First-principles data

Ti3InB4 (space group Pmmm) / DFT-PBEsol / Debye characteristic temperature from elastic data 743.3 K
K$_{2}$CuIrH$_{6}$ (space group #164), +1% biaxial strain in the (0001) plane, other dimensions held / DFT-HSE06 / frequency of the lowest Γ-point optical mode (negative values denote imaginary frequencies) -36.13 cm-1
ZnHOF (space group R3m), started as R3m / DFT (LDA) (remark: doubtful: it includes the strain energy of another functional's geometry) / enthalpy of formation -1.89 eV per atom
CaScCu$_{2}$Ga$_{2}$ (space group #164) / N12 (remark: without LO-TO splitting) / highest-frequency Γ mode without LO–TO splitting 243 cm-1